At the PBEsol level, HfTa2NbC3 (R3m, rhombohedral) shows an electronic density of states near the Fermi level (within about 0.2 eV) of 0.644 states/eV per atom.
At the r²SCAN level, MnPtFe4 (Cmmm, orthorhombic) shows an electronic density of states near the Fermi level (within about 0.2 eV) of 0.511 states/eV per atom, a spin polarisation near the Fermi level of -45.09 % and a highest spin magnetic moment among all atomic sites of 3.714 μ_B.
According to PBEsol, MnP-type IrSi (Pnma, orthorhombic) (uniaxial strain ε = +3% along [010]) has an electronic density of states near the Fermi level (within about 0.2 eV) of 0.491 states/eV per atom, an elastic strain energy of 3.683 meV/atom and a uniaxial stress σ (positive in tension) of 2.330 GPa.
At the optB88-vdW level, CuTi2Te4 (C2/m, monoclinic) shows an electronic density of states near the Fermi level (within about 0.2 eV) of 0.811 states/eV per atom.
At the PBEsol level, Co3In2 (P4/mmm) (remark: doubtful) shows an electronic density of states near the Fermi level (within about 0.2 eV) of 0.890 states/eV per atom and a spin polarisation near the Fermi level of -36.08 %.
According to LDA, MgLaNi2In2 (P-3m1, trigonal) has an electronic density of states near the Fermi level (within about 0.2 eV) of 0.775 states/eV per atom.
According to r2SCAN+D3(BJ), HfTiVSe6 (P3m1, trigonal) has an electronic density of states near the Fermi level (within about 0.2 eV) of 0.300 states/eV per atom, a spin polarisation near the Fermi level of 59.60 % and a highest spin magnetic moment among all atomic sites of 1.446 μ_B.
According to LDA, MoSn2S2Se4 (P3m1) (at 1.5 GPa) has an electronic density of states near the Fermi level (within about 0.2 eV) of 0.208 states/eV per atom.
According to WC, LaYMn2Al6 (Fm-3m) has an electronic density of states near the Fermi level (within about 0.2 eV) of 0.380 states/eV per atom.
At the PBEsol level, ordered AgGe0.5Si0.5Te2 (Fmm2, orthorhombic) (uniaxial strain ε = -2% along [001]) shows an electronic density of states near the Fermi level (within about 0.2 eV) of 0.066 states/eV per atom, an elastic strain energy of 0.834 meV/atom and a uniaxial stress σ (positive in tension) of -0.415 GPa.
At the r²SCAN level, InAlNSb (Pmc21, orthorhombic) (remark: doubtful) shows an electronic density of states near the Fermi level (within about 0.2 eV) of 0.369 states/eV per atom.
At the LDA level, Ti4InPbN2 (P-6m2) (-2.4% biaxial strain in the (0001) plane) shows an electronic density of states near the Fermi level (within about 0.2 eV) of 0.665 states/eV per atom.
At the r²SCAN level, VMnAl2 (P4/mmm, tetragonal) shows an electronic density of states near the Fermi level (within about 0.2 eV) of 0.531 states/eV per atom, a spin polarisation near the Fermi level of -24.31 % and a highest spin magnetic moment among all atomic sites of 3.163 μ_B.
According to SCAN, TaNbCo3Al3 (P4mm, tetragonal) ((001) plane strained biaxially by +2%) (remark: doubtful: the average over energy may be far from the value at the Fermi level itself, and can even change the other way) has an electronic density of states near the Fermi level (within about 0.2 eV) of 0.812 states/eV per atom.
According to rev-vdW-DF2, 1T-VS2 (P-3m1) (-1.5% biaxial strain in the (10-10) plane, other dimensions held) has an electronic density of states near the Fermi level (within about 0.2 eV) of 0.697 states/eV per atom, an average electron speed at the Fermi level of 3.333 10⁵ m/s, an elastic strain energy of 3.626 meV/atom and an average in-plane stress (tensile positive) of -2.245 GPa.
According to MS2, FeSi (Pm-3m) (-1.5% uniaxial strain along [001], other dimensions held) has an electronic density of states near the Fermi level (within about 0.2 eV) of 0.086 states/eV per atom, an elastic strain energy of 3.860 meV/atom and a uniaxial stress σ (positive in tension) of -8.218 GPa.
According to LDA, NaCu2LaP2 (P-3m1, trigonal) has an electronic density of states near the Fermi level (within about 0.2 eV) of 0.136 states/eV per atom.
According to r2SCAN+SOC, Nb2CrB6 (P6/mmm) (on the lattice of V2CrB6) has an electronic density of states near the Fermi level (within about 0.2 eV) of 0.256 states/eV per atom, a highest spin magnetic moment among all atomic sites of 1.723 μ_B and a maximum absolute site-resolved orbital moment m_orb of 0.001 μ_B.
According to PBEsol, Mn2Pd3Ni5 (P4/mmm) has an electronic density of states near the Fermi level (within about 0.2 eV) of 1.363 states/eV per atom, a spin polarisation near the Fermi level of -12.11 % and a highest spin magnetic moment among all atomic sites of 3.231 μ_B.
At the LDA level, Sc4AgNi2Hg (R-3m, rhombohedral) shows an electronic density of states near the Fermi level (within about 0.2 eV) of 0.763 states/eV per atom.
According to WC, A15 V3Al (+1.5% equibiaxial strain in (001), other strain components zero) has an electronic density of states near the Fermi level (within about 0.2 eV) of 1.936 states/eV per atom.
According to LDA+SOC, NbRh7 (Fm-3m) has an electronic density of states near the Fermi level (within about 0.2 eV) of 1.033 states/eV per atom.
According to HSE06, Ru3As (Pm-3n) (on the lattice of Fe3As) has an electronic density of states near the Fermi level (within about 0.2 eV) of 0.659 states/eV per atom.
At the LDA level, MnNiZn4Cd2 (P4/mmm, tetragonal) shows an electronic density of states near the Fermi level (within about 0.2 eV) of 0.407 states/eV per atom, a spin polarisation near the Fermi level of -12.68 % and a highest spin magnetic moment among all atomic sites of 2.950 μ_B.